Calculated properties

formula	system	method	remark	formation energy relative to 0.5 perovskite BaTiO₃ + 0.5 perovskite CaHfO₃ [meV per formula unit]
BaTiO₃ in the perovskite structure with 4 Ca and 4 Hf substituting for Ba and Ti, respectively, per 8 f.u.	1 SQS cell, stress = 0	r²SCAN+rVV10	not checked against measurements; the perovskite cell's tilts and polarity may come from its cation order	194.9